Calculated properties

MgInF5 (Immm) | MS0 | volume 14 Å³/atom
AuAsSe (P2_1/m), at 3 GPa | PBEsol | volume 19 Å³/atom
Mn2FeCoO4 (I-4) | BEEF-vdW (remark: not the ground state) | electronic density of states near the Fermi level (within about 0.2 eV) 0.805 states/eV per atom | degree of spin polarisation around E_F -9.23 % | maximum site-projected spin moment 4.071 μB
Ge4SiC3 (P-6m2) | rev-vdW-DF2 | volume 18 Å³/atom
InGaAl4Sb4P2 (Cm) | PBEsol | threshold energy for strong absorption (10 per micrometer) 1.948 eV | reflectivity at 589 nm 40.97 % | 589 nm refractive index 4.410 | absorption index k at 589 nm 0.782 | 193 nm refractive index 0.863 | absorption index k at 193 nm 2.279
RuGaCl6 (R-3) | LDA | magnetization M 0.0 μ_B/atom
Sr2ZrSnO6 (P21/c) | HSE06 | computed direct band gap 5.977 eV
Cs2Rb2Mg4Sb3As (I4mm) | LDA | formation enthalpy -0.7 eV atom⁻¹
Sr3TiFe2O9 (P4/mmm), -0.8% uniaxial strain along [110] | PET-OMat-S (machine-learned potential) | ΔE vs. the undeformed cell 0.536 meV/atom | stress along the uniaxial loading direction (positive for tension) -1.823 GPa
Hg2Sn2AsSb3 (Fmm2) | PBEsol | electronic density of states near the Fermi level (within about 0.4 eV) 0.202 states/eV per atom | ΔE vs. C2 order 12.93 meV/atom
1T-niobium disulphide | rVV10 | volume 20 Å³/atom
PdAgSn (P4/nmm), on the lattice of PdNiSn | LDA | computed energy band gap 0.0 eV